First-principles data

Crystal	Symmetry	Functional	Remark	Mixing energy relative to Mo4S5Se3 and Re4S5Se3 in the Pm structure [meV atom⁻¹]
monoclinic Re3MoS5Se3	Pm	r²SCAN+rVV10	doubtful: it includes the strain energy of another functional's geometry	26.04